Calculated properties

* initially clean Mo(110) after adsorption of 4.8 N atoms per nm², reaction N(g) → N(surface), 0.84 nm² cell: rev-vdW-DF2//r2SCAN+rVV10 (remark: r2SCAN+rVV10 missed its lab check) average reaction energy from zero to this coverage -7.03 eV
* SiCl4 adsorbed on a free monolayer of WS2, coverage 0.72 per nm², intact: HSE06-D3//r2SCAN+rVV10 (remark: not checked against measurements) adsorption energy E_ads (negative = exothermic) -0.65 eV
* a shorted capacitor of polar (Pca21) Hf0.5Zr0.5O2 (001) between RuAl(110) electrodes, 8 cation planes thick, ordered alloy, CsCl-type RuAl strained to fit the film, abrupt single-domain model, polarization counted from cubic fluorite, polarized from bottom to top, with one O vacancy in the outermost layer at the bottom interface, one per 79 Å², neutral cell, planes counted from the interface that the polarization points away from: r2SCAN+rVV10 (remark: not checked against measurements) DOS at the Fermi level in cation layer 1 0.070 per eV per cation, DOS at the Fermi level in cation layer 2 0.0035 per eV per cation, DOS at the Fermi level in cation layer 3 0.00026 per eV per cation, DOS at the Fermi level in cation layer 4 1.9e-05 per eV per cation, DOS at the Fermi level in cation layer 5 3.6e-05 per eV per cation, DOS at the Fermi level in cation layer 6 0.00042 per eV per cation
* PtIn2 in Fm-3m, (001) top surface, current along [110], single crystal with fully diffuse surfaces: r2SCAN + a Boltzmann size-effect model (remark: not checked against measurements; its bulk resistivity comes from a calculation that missed its lab check) 295 K resistivity of a 5 nm-thick film 15.3 μΩ-cm, 295 K resistivity of a 10 nm-thick film 10.9 μΩ-cm, 295 K resistivity of a 20 nm-thick film 8.36 μΩ-cm
* CH2CHOH_ads on platinum (111): RPBE//rev-vdW-DF2 (remark: the same calculation in rev-vdW-DF2 missed its lab check) E_ads (negative if bound) -0.59 eV, formation energy relative to CH4(g), H2O(g) and H2(g) 2.57 eV
* CH3O(a) → HCHO(a) + H(a) on the Ir(111) facet: rev-vdW-DF2 C-H bond length in the transition state (breaking bond) 1.66 Å, abs(ν_imag) at the TS, rigid slab 475 1/cm, net charge on the adsorbate at the saddle point (Bader partitioning) -0.20 e, zero-point energy correction to the forward activation energy -0.17 eV
* Co(CH2CHCH)(CO)3 adsorbed on the mixed cobalt/silicon-terminated (100) face of CoSi already covered with 3.8 CO species per square nanometer, 1.56 nm² cell: RPBE//rev-vdW-DF2 (remark: the same calculation in rev-vdW-DF2 missed its lab check on clean surfaces) formation energy ΔE_f with respect to solid cobalt and gaseous CH4, H2O and H2 9.39 eV, coverage-induced change in adsorption energy from the clean surface (positive if weaker) 0.01 eV
* tetragonal (P42/nmc) ZrO2 with Sc on 6.25% of the cation sites and Ta on 6.25% of the cation sites, stress-free, one quasi-random Zr28Sc2Ta2O64 cell: LDA (remark: not checked against measurements) average high-frequency dielectric constant ε_∞ 5.60
* bare, unpassivated (110) RuAl, surface Ru atom (bonded to 6 Al and 4 Ru, and to Cl of the adsorbate; level with the adsorbate-free surface's top heavy atom; one of 2 alike) beside reacted MoCl5 (split into Cl4Mo (on Al and Ru) and Cl (on Al and Ru)), coverage 1.00 per nm²: r2SCAN+rVV10 (remark: other products may be lower) min. Ru-Al bond distance 2.51 Å, maximum Ru–Al bond length 2.70 Å, smallest bond length d(Ru–Ru) 2.97 Å, maximum Ru–Ru bond length 3.02 Å, r(Ru_surf–Cl_ads) 2.48 Å
* cuprous oxide (Cu2O) in No. 224, hydrogen-hydrogen pair (H_{i}–H_{i}), in its lowest form at each charge: HSE06 (remark: the supercell may bias an open shell's anisotropy; not checked against measurements) biaxial strain coefficient of the defect formation energy ((001) plane, tensile positive), lowest value over all orientations, charge state +1, Fermi energy at the valence-band edge -48 meV/%, largest (most positive) strain derivative of the formation energy among defect orientations, (001) biaxial tension, charge state +1, Fermi level at the valence band maximum -13 meV/%, strain sensitivity of the defect formation energy under [110] uniaxial tensile stress, signed minimum over orientations (q = +1, Fermi level at VBM) -28 meV/%, max. dE_f/dε over orientations (uniaxial stress ∥ [110], tensile ε > 0, q = +1, E_F = E_VBM) 10 meV/%
* sinoite (disilicon dinitride oxide), molybdenum interstitial: HSE06 (remark: a lower state may be missing; this method missed its lab check on levels) zero-phonon energy for electron capture at a centre of charge +2 3.94 eV, reorganisation energy λ for electron capture by a centre of charge +2 1.63 eV, ⟨ħω⟩ (e⁻ capture, initial q = +2) 61 meV, lower limit on the Huang–Rhys factor for electron capture by a center of charge +2 26.7, classical electron capture barrier ΔE_b (initial charge +2) 0.81 eV, E_em (radiative e⁻ capture, initial charge +2) 2.31 eV
* 3R-molybdenum disulfide, molybdenum-site boron: DD-RSH-CAM (remark: this method missed its lab check) upper limit of the stable charge-state range 0.00 e, lowest thermodynamically stable charge state -2 e
* the gas-phase dissociation Ge(SH)2⁺ → Ge(SH)⁺ + SH: ωB97M-V//ωB97X-D3(BJ) (remark: not checked against measurements) fragmentation energy at 0 K 1.55 eV
* decomposition of the RhCl adsorbate to Rh and Cl adatoms on rhodium (111): harmonic transition-state theory on rev-vdW-DF2 (remark: this method missed its lab check on barriers) log10 k_f(200 °C) in s⁻¹ 10.1, log10 k_f(300 °C) in s⁻¹ 10.5, log10 k_f(400 °C) in s⁻¹ 10.8, log10 of the backward rate constant in site⁻¹ s⁻¹ at 300 °C and unit coverages 10.6
* first TS in the Si-Ge bond-breaking reaction of H2F3⁻(aq) with the SiGe model cluster SiH2(GeH3)-GeH3, 3 further explicit waters, etchant at 1 mol/L, associative path; at this point: Si-F forms and 2 H transfers: B3LYP-D4/C-PCM r(Si–Ge_leaving) 2.389 Å, absolute value of the imaginary frequency 138 1/cm, r(Si–F, forming) 2.123 Å, angle between the forming bond and the leaving-group bond 86 °
* Ge-doped t-Hf0.5Zr0.5O2 (P42/nmc, 6.25% Ge on cation sites), clamped to the polar phase's (111) plane at +1% biaxial strain, in its own lowest orientation, one quasi-random Hf15Zr15Ge2O64 cell: r2SCAN+rVV10 (remark: the tetragonal cell is distorted, and is tetragonal only on average) unit-cell volume per cation site 33.49 Å³, σ_∥ (mean in-plane stress, tensile positive) 0.4 GPa
* the reaction Al(N(CH3)2)2(acac)* → Al(N(CH3)2)2* + acac* on Al/Sc-terminated Al3Sc(111), acac: acetylacetonate: harmonic transition-state theory on RPBE//rev-vdW-DF2 (remark: DFT didn't follow the whole path; the reactant is unbound in this method, so this means little) log10 k_f(200 °C) in s⁻¹ 6.0, log10 k_f(300 °C) in s⁻¹ 7.3, log10 k_f(400 °C) in s⁻¹ 8.1
* gas-phase dissociation SiMe2(NCO)⁻ → SiMe(NCO) + CH3⁻: ωB97M-V//ωB97X-D3(BJ) (remark: not checked against measurements) fragmentation energy at 0 K 3.84 eV
* the gas-phase reaction AlCl2Br → AlCl2 + Br: PBE0-D3(BJ) Al-Br bond length to the leaving ligand in the reactant 2.220 Å, total Wiberg-Mayer bond order to the leaving ligand 1.04, relaxed force constant of the bond that breaks 234 N/m, q_Bader(leaving ligand) in the reactant -0.77 e, electronic dissociation energy to unrelaxed fragments 420 kJ mol⁻¹
* free-standing rock-salt (Fm-3m) MgO(100) slab with 8 cation layers, 2×2 cell, with 5 H2O taken up on each face per 35 Å² cell: PBEsol on r2SCAN+rVV10 geometries (remark: the same calculation in r2SCAN+rVV10 missed its lab check) E_surf (mean of both faces, relative to the crystal and free H2O at 0 K) -1.08 J/m², ΔE per adsorbed H2O with respect to the clean film (negative when adsorption is favored) -0.911 eV
* amorphous 1:1:4 indium-gallium-zinc oxide, O atom (bonded to 2 Ga and 1 Zn; 3.71 Å from the defect) at an O vacancy (charge +2; the missing O was bonded to 2 In, 1 Ga and 1 Zn; nearest metals In at 1.9 Å, Zn at 2.0 Å, Ga at 2.4 Å, In at 2.6 Å and Zn at 3.2 Å): r2SCAN (remark: not checked against measurements; a learned potential made the glass; without the cell's charged background, about 0.2 eV higher per unit of positive charge; with the core hole its sign may differ) initial-state contribution to the O 1s binding energy shift from the average over O atoms in the defect-free film 0.33 eV, initial-state contribution to the O 1s binding energy shift, referenced to the same atom with no defect present -0.20 eV
* thermal ALD of ruthenium on Ru(10-15) with ruthenocene as the precursor and HCOOH as the co-reactant, doses: 10 Pa for 2 s then 100 Pa for 10 s, with 5 s purges: a mean-field microkinetic model on rev-vdW-DF2 (worse than guessing on published processes) (remark: this model missed its lab check; every site acts as a step edge in the model; the precursor already loosens a ligand as it lands; the model has no sink for the precursor's carbon, so any that stays limits growth; self-limited growth) net per-cycle Ru growth at 300 °C 1.6 atoms/nm², net per-cycle Ru growth at 400 °C 1.9 atoms/nm²
* wurtzite Al0.75Sc0.25N with Si on 6.25% of the cation sites and compensating vacancies on 2.08% of the cation sites, (0001) film at -2% biaxial strain, one quasi-random Al32Sc12Si3N48 cell: r2SCAN (remark: not checked against measurements) low-frequency dielectric constant for E ⊥ c, clamped cell 9.10, clamped static relative permittivity along the c axis 11.50
* gas-phase dissociative ionization e⁻ + SnMe3(dmae) → SnMe2(dmae) + CH3⁺ + 2 e⁻, dmae: 2-dimethylaminoethoxo: PBE0-D3(BJ)//ωB97X-D3(BJ) (remark: not checked against measurements) minimum energy thermochemically required for the reaction at 0 K 12.67 eV